r2SCAN+U predicts that monoclinic CaMnF4 [C2/c] has an average manganese spin moment with its induced spin polarisation included of 5 μB.